Computed values

| crystal | space group | system | method | substitution energy [eV] |
|---|---|---|---|---|
| TaNb₅Mo₆ | C2/m | Hf at the Nb position (HfNb) (site 3 of 3), 1 out of 10 | SevenNet-l3i5 (machine-learned potential) | -0.07 |